Calculated properties

An O atom (bonded to 2 Ga and 1 Zn at 1.84 to 1.97 Å) in amorphous InGaZnO_x (In/Ga/Zn molar ratio 1/2/1) (defect-free, quenched sample 6) was studied in r2SCAN with semicore states (remark: such values missed their lab check; a learned potential made the glass), where its quadrupole coupling C_Q of ¹⁷O equals 5.09 MHz.
WCl5 precursor or reactant on an unpassivated β-Si3N4(0001) surface (coverage 0.67 per nm², intact) was studied in ωB97M-V//r2SCAN+rVV10 (remark: not checked against measurements; partly dissociated, with a bond stretched by over 18%; the surface is metastable, as it has a lower form), where its adsorption energy (negative if bound) equals -5.26 eV.
Within transition-state theory with Eckart tunneling on PBE0-D3(BJ)//ωB97X-D3(BJ), the abstraction reaction Ta(CH3)3Cl2 + CH3 → Ta(CH2)(CH3)2Cl2 + CH4 in the gas phase (remark: not checked against measurements) is found to have a log10 of the rate constant in cm³ molecule⁻¹ s⁻¹ (100 °C, high-pressure limit) of -15.3, a log10 of the rate constant in cm³ molecule⁻¹ s⁻¹ (200 °C, high-pressure limit) of -14.7, a log10 of the rate constant in cm³ molecule⁻¹ s⁻¹ (300 °C, high-pressure limit) of -14.3 and a log10 of the rate constant in cm³ molecule⁻¹ s⁻¹ (400 °C, high-pressure limit) of -14.0.
Within LC-ωPBE-D3(BJ)/SMD//B3LYP-D4, the reaction Si(OH)3-OTi(OH)3 + OH⁻ (aqueous Si–O cleavage, Ti silicate cluster model) (3 further explicit waters, etchant at 1 mol/L, associative path) (remark: this method missed its lab check; the change with temperature is unreliable; the metal has fewer neighbors than in many solids, so may react far more easily than its film; the metal may hold too few waters; forms with a further bridge, which can be much lower, were left out) is found to have a log10 of the Eyring rate per bond in s⁻¹ (80 °C, 1 mol/L of etchant) of 3.2.
The Mg_{In}-Si_{In} complex in zincblende indium phosphide (F-43m, No. 216) (charge 0, Cs symmetry, local vibrational mode: the 8th highest of 12 found about its light atoms, in a phonon gap) was studied in DFT (r2SCAN) (remark: its lab check passed, but had no case like this; further local modes may be missing), where its isotope shift of the harmonic wavenumber (³⁰Si in place of ²⁸Si at the defect's Si) equals -1.3 cm-1 and its isotope shift of the harmonic wavenumber (²⁶Mg in place of ²⁴Mg at the defect's Mg) equals -1.7 cm-1.
Within hybrid DFT (HSE06), the Al_{Si}-Al_{Si} complex in hafnium silicate (HfSiO4) (I41/amd, No. 141) (charge -1, spin 1/2, about Cs symmetry, nucleus: O with 1 Al at 1.73 Å and 2 Hf at 2.04 to 2.18 Å, 2.75 Å from the atom with the most spin, mean of 2 alike) (remark: this charge is never the stable one) is found to have a principal ¹⁷O hyperfine value (smallest in size) of 1.98 MHz, a principal ¹⁷O hyperfine value (middle in size) of 2.27 MHz, a principal ¹⁷O hyperfine value (largest in size) of -19.3 MHz and a core-polarization part of the isotropic ¹⁷O hyperfine coupling of 5.81 MHz.
An O atom (bonded to 2 In and 1 Zn; 3.06 Å from the defect) at an O vacancy holding two H (charge +2; as one H on metal and a hydroxyl; the missing O was bonded to 3 In and 1 Zn; nearest metals Zn at 1.9 Å, In at 2.1 Å, In at 2.2 Å, Ga at 3.7 Å and In at 3.8 Å) in amorphous InGaZnO_x (In/Ga/Zn molar ratio 2/1/2) was studied in LAK on r2SCAN geometries (remark: such values missed their lab check; a learned potential made the glass), where its quadrupole coupling C_Q of ¹⁷O equals 3.56 MHz.
Within DD-RSH-CAM, the point defect Fe_{Al} in ordered Ga0.75Al0.25P (P-43m, No. 215) (an ordered alloy) (remark: this method missed its lab check) is found to have a highest stable charge of 0.00 e and a lowest stable charge of -1 e.